DFT results

| Formula | Space group | System | Functional | Surface energy [J/m2] |
|---|---|---|---|---|
| (101) orthorhombic NbTa3B surface | No. 63 | - | r2SCAN+rVV10 | 3.07 |
| Zn3In2Te6 | C2 | (10-1) surface | r2SCAN+rVV10 | 0.49 |
| (0001) rhombohedral GeP2S6 surface | No. 146 | - | r2SCAN+rVV10 | 0.15 |
| (10-11) hexagonal Au2Mg3Tm surface | No. 189 | - | r²SCAN | 1.09 |
| (010) orthorhombic PtSiSb surface | No. 61 | - | r²SCAN | 1.30 |
| (001) tetragonal GaInMgO4 surface | No. 91 | - | r²SCAN | 1.47 |
| (110) tetragonal SnSe surface | No. 107 | - | r2SCAN+rVV10 | 0.32 |
| (11-20) hexagonal Mn3TaHf2 surface | No. 194 | - | r²SCAN | 2.32 |